Computed values

Task: estimate the scalar-relativistic r2SCAN result for the isolated neutral Co–Te diatomic system (spin treatment: unrestricted, state: lowest found).
Answer: total spin squared ⟨S²⟩ at an interatomic distance of 2.2 Å 3.78